## As2Cd2Ra in No. 139, start: HSE06
G₀W₀@HSE06 results
least direct gap by G0W0 from HSE06: 0.78 eV
excess of the least direct gap over the band gap by G0W0 from HSE06: 0.00 eV

## Hf3O9Ra2Sr in No. 69, start: HSE06
G₀W₀@HSE06 results
least direct gap by G0W0 from HSE06: 6.25 eV
excess of the least direct gap over the band gap by G0W0 from HSE06: 0.00 eV